First-principles data

r²SCAN run on monoclinic Pd₂PtGa₈ (C2/m) finished: computed band gap with spin-orbit coupling = 0.00 eV
r²SCAN run on CaMgPdGe2 (I-4m2) finished: mean Bader charge (Ca) = 1.40 e, mean Bader charge (Mg) = 1.58 e, mean Bader charge (Pd) = -0.90 e, mean Bader charge (Ge) = -1.04 e